First-principles data

tetragonal NbCs2OCl5 [I4mm]
functional: DFT-r2SCAN
heat of formation: -2.15 eV atom⁻¹

rhombohedral intermetallic LaAgIn2 [R3m]
functional: optB88-vdW
heat of formation: -0.36 eV atom⁻¹

orthorhombic intermetallic NaAu [Cmcm]
functional: vdW-DF-cx
heat of formation: -0.18 eV atom⁻¹

rhombohedral ordered Sb2S0.5Se1.5Te [R3m]
functional: HSE06+D3(BJ)
heat of formation: -0.21 eV atom⁻¹

tetragonal barium iridium rhodium carbide (BaIrRhC2) [I-4m2]
functional: DFT-PBEsol
remark: doubtful: two programs disagree under PBEsol
heat of formation: 0.09 eV atom⁻¹

CdZn4SSe4 [I-4m2]
functional: DFT-r2SCAN
heat of formation: -0.84 eV atom⁻¹

Mo6GaGe [Pm-3]
functional: PET-OMAD-S (machine-learned potential)
heat of formation: -0.21 eV atom⁻¹

monoclinic strontium gallium oxide (SrGa2O4) [P21/m]
functional: DFT-PBEsol
heat of formation: -2.26 eV atom⁻¹

orthorhombic yttrium manganese ruthenium silicide (Y2MnRu3Si4) [C222]
functional: MACE-MPA-0 (machine-learned potential)
heat of formation: -0.84 eV atom⁻¹

orthorhombic magnesium tin oxide (Mg2SnO4) [Pbam]
functional: r2SCAN+D3(BJ)
heat of formation: -2.52 eV atom⁻¹

cubic lead iron niobium oxide (Pb2FeNbO6) [Fm-3m]
functional: revTPSS
remark: not the ground state
heat of formation: -1.65 eV atom⁻¹

TiP-type ZrAs [P63/mmc], initial symmetry P63/mmc
functional: MS1
heat of formation: -1.22 eV atom⁻¹

monoclinic ordered AgIn0.5Ga0.5SeTe [C2]
functional: DFT-r2SCAN
heat of formation: -0.43 eV atom⁻¹

tetragonal PtNaPS4 [I4/mcm]
functional: DFT (LDA)
remark: doubtful: it includes the strain energy of another functional's geometry
heat of formation: -0.62 eV atom⁻¹

AgInS2 [P-4m2]
functional: MACE-MPA-0+D3(BJ) (machine-learned potential)
heat of formation: -0.47 eV atom⁻¹

rhombohedral iron hafnium fluoride (FeHfF6) [R-3m]
functional: DFT-PBEsol
heat of formation: -3.03 eV atom⁻¹

tetragonal silver copper gold phosphide (Ag4CuAu3P4) [I-42m]
functional: MS-B86bl
remark: doubtful: it includes the strain energy of another functional's geometry
heat of formation: 0.23 eV atom⁻¹

orthorhombic niobium molybdenum boride (NbMoB2) [Pmc21]
functional: DFT (LDA)
heat of formation: -0.69 eV atom⁻¹

monoclinic Rb2GeSeTe [P21/m]
functional: DFT (LDA)
remark: doubtful: it includes the strain energy of another functional's geometry
heat of formation: -0.72 eV atom⁻¹

rhombohedral CdMgSrAs2O8 [R3]
functional: DFT-r2SCAN
heat of formation: -2.02 eV atom⁻¹

rhombohedral Cd3Pb2S3Te2 [R3m]
functional: DFT-HSE06
heat of formation: -0.51 eV atom⁻¹

trigonal cobalt nickel tungsten antimonide (CoNiW2Sb4) [P-3m1]
functional: DFT-PBEsol
heat of formation: 0.19 eV atom⁻¹

trigonal yttrium gallium aluminum nitride (YGa4AlN6) [P3m1]
functional: SevenNet-l3i5 (machine-learned potential)
heat of formation: -0.72 eV atom⁻¹

rhombohedral magnesium calcium selenide (MgCaSe2) [R3m]
functional: DFT-PBEsol
heat of formation: -1.43 eV atom⁻¹

Pb2ScNbO6 [P4/mmm]
functional: mBEEF
heat of formation: -2.43 eV atom⁻¹

SrPdO3 [Cmcm]
functional: SevenNet-0+D3(BJ) (machine-learned potential)
remark: doubtful: it relaxed to a cell whose proportions differ from the given one's by over 8%
heat of formation: -1.50 eV atom⁻¹

MgCd3STe3 [R3m]
functional: DFT-r2SCAN
heat of formation: -0.72 eV atom⁻¹

cubic intermetallic MgLaCu2 [Fm-3m]
functional: DFT-r2SCAN
heat of formation: -0.12 eV atom⁻¹

HfMoS3Te [P3m1]
functional: vdW-DF2
heat of formation: -1.04 eV atom⁻¹

monoclinic ordered Cd0.5Hg0.5Se [Cm]
functional: r2SCAN+SOC
heat of formation: -0.51 eV atom⁻¹

rhombohedral titanium ruthenium phosphide (Ti2Ru3P2) [R3m]
functional: r2SCAN-L
heat of formation: -0.69 eV atom⁻¹

LaAgAs [P63/mmc]
functional: optB88-vdW
heat of formation: -0.79 eV atom⁻¹